DFT-LDA gives WPCl (P-6m2, No. 187) (lattice parameters set to WPBr values) a mean density of states in a window of roughly ±0.2 eV centred on EF of 0.868 states/eV per atom.

PET-OMAD-S (machine-learned potential) gives SnPbSSe (R3m) (remark: without LO-TO splitting) an ω_max(Γ) of 183 cm-1.